Calculated properties

HfZr2TiS6O2 (space group C2) by rMS-RPBEl (remark: doubtful: the cell and its end members may not have kept one structure) -> ΔE<sub>mix</sub> vs. C222 HfZr<sub>2</sub>TiO<sub>8</sub> and C222 HfZr<sub>2</sub>TiS<sub>8</sub> 177.6 meV per atom